DD-PBE0 on HSE06 geometries run on HfO2 (Pca21), La on Hf's site next to Ta on Hf's site, charge -1, spin 1/2, about C1 symmetry, nucleus: Hf with 7 O at 2.03 to 2.27 Å, 3.43 Å from the atom with the most spin (remark: hardly checked against measurements for such a metal; the electron may be partly the host's own; the isotropic part lacks core polarization) finished: isotropic component of the ¹⁷⁷Hf hyperfine tensor = 6.07 MHz, axial part (A∥ − A_iso)/2 of the ¹⁷⁷Hf hyperfine tensor = 0.22 MHz